compound & case & functional & remark & result \\
\hline
hexagonal boron nitride & V$_\text{N}$–C$_\text{N}$ pair, at the measured lattice, charge +1, spin 1/2, about Cs symmetry, nucleus: B with 1 N at 1.41 Å and 1 C at 1.51 Å, 1.51 Å from the atom with the most spin & DFT-HSE06 & in a test radical the isotropic part was over 25% off the all-electron value & isotropic ¹¹B hyperfine coupling constant -22.2 MHz; ¹¹B anisotropic hyperfine constant b (A∥ = a + 2b) -2.89 MHz \\
3C-silicon carbide & B$_\text{Si}$–B$_\text{C}$ pair, 3C polytype, charge -1, spin 1/2, about C3v symmetry, nucleus: B with 3 C at 1.70 Å, part of the defect, 2.06 Å from the atom with the most spin & DD-PBE0 on HSE06 geometries & - & isotropic ¹¹B hyperfine coupling constant 11.0 MHz; ¹¹B anisotropic hyperfine constant b (A∥ = a + 2b) 17.0 MHz; e²qQ/h for ¹¹B 1.85 MHz; integrated spin magnetization in the atom's Voronoi volume 0.213 electrons \\